With r²SCAN, we obtain for a free-standing [0001] nanowire (d = 0.46 nm) of tantalum heminitride (Ta2N) in P-3m1 (6 atoms/cell, cell formula Ta4N2) (remark: not checked against measurements; magnetic here, unlike the bulk, perhaps spuriously) an excess energy with respect to bulk at 0 K of 2.164 eV per atom and an energy relative to bulk, normalised to the nominal surface area (T = 0 K) of 2.96 J/m².

Calculations on an unsupported (111) film with a thickness of 0.39 nm, made of hafnium mononitride (HfN) in Fm-3m (atomic layers: 3, termination: Hf on both faces) with r²SCAN (remark: not checked against measurements; magnetic here, unlike the bulk, perhaps spuriously) yield an energy per atom relative to the bulk crystal at 0 K (excess atoms referenced to Hf metal) of 0.743 eV per atom and an excess energy normalised by nominal surface area (T = 0 K, extra atoms referred to hafnium metal) of 2.03 J/m².

Calculations on a free-standing [100] nanowire (d = 1.02 nm) of titanium trialuminide (Al3Ti) in I4/mmm (D0₂₂ phase, 20 atoms per 1D unit cell, Al15Ti5) with PBEsol on rescaled r2SCAN geometries (remark: not checked against measurements) yield an excess energy with respect to bulk at 0 K of 0.779 eV per atom and an energy relative to bulk, normalised to the nominal surface area (T = 0 K) of 2.04 J/m².

Calculations on an unsupported (10-10) film with a thickness of 3 nm, made of Pd-Al compound Pd2Al3 in P-3m1 (atomic layers: 25, termination: Al on both faces) with RPBE on rescaled r2SCAN geometries (remark: not checked against measurements) yield an energy per atom relative to the bulk crystal at 0 K (excess atoms referenced to Al metal) of 0.082 eV per atom and an excess energy normalised by nominal surface area (T = 0 K, extra atoms referred to aluminum metal) of 1.21 J/m².